Simulation summary

r2SCAN run on CaInF₅ (Immm, no. 71) finished: avg. Bader vol. (Ca) = 13.0 Å3, avg. Bader vol. (In) = 10.9 Å3, avg. Bader vol. (F) = 17.8 Å3
r2SCAN run on MgAlF₅ (P2₁2₁2₁, no. 19) finished: avg. Bader vol. (Mg) = 4.6 Å3, avg. Bader vol. (Al) = 3.1 Å3, avg. Bader vol. (F) = 13.2 Å3
r2SCAN+rVV10 run on Na2CrSbTe4 (P2/m) finished: avg. Bader vol. (Na) = 10.3 Å3, avg. Bader vol. (Cr) = 13.0 Å3, avg. Bader vol. (Sb) = 23.9 Å3, avg. Bader vol. (Te) = 42.8 Å3
r2SCAN run on GaV₄Te₄Se₄ (F4̄3m, no. 216) finished: avg. Bader vol. (Ga) = 17.3 Å3, avg. Bader vol. (V) = 10.9 Å3, avg. Bader vol. (Te) = 32.7 Å3, avg. Bader vol. (Se) = 29.7 Å3